First-principles data

In2YSe4 (R-3m, #166) by r2SCAN+rVV10 -> shear modulus 6 GPa, Young's modulus 16 GPa
BiTlO3 (R3c, #161) by HSE -> calculated least direct gap 2.78 eV